α-cristobalite SiO2(101) with 4.9 NH2 per nm², band of the twist of NH2 bonded to Hf and Si (mixed with the wag of NH2 bonded to Hf and Si; the lower in wavenumber of 2 such; one mode per cell) at the reacting site after the step N-H* + HfCl4 → N-HfCl3* + HCl, 1.6 nm² cell
functional: PBEsol
remark: such values missed their lab check in r2SCAN+rVV10; one of several forms of this termination; the product may have lower forms
harm. freq.: 948 cm^-1

clean 2×1-reconstructed Si(001) surface, band of the rock of CH3 bonded to Si (mixed with the twist of SiH2 bonded to C and Ge; the higher in wavenumber of 2 such; one mode per cell) at the reacting site after the step SiH3CH3(g) → SiH2CH3* + H* (at neighbouring atoms of two dimers in one row (bare Si and bare Ge)), 2.4 nm² cell
functional: rev-vdW-DF2
remark: the product may have lower forms
harm. freq.: 864 cm^-1

monoclinic HfO2, pair made of silicon incorporated on the hafnium sublattice and an interstitial nitrogen atom (Si_Hf–N_i), charge +2, C1 symmetry, local vibrational mode: the 2nd highest of 4, an asymmetric O-N-O stretch
functional: r2SCAN
remark: its lab check passed, but had no case like this
harm. freq.: 1150 cm^-1
harmonic vibrational frequency with the defect's ¹⁴N replaced by ¹⁵N: 1125 cm^-1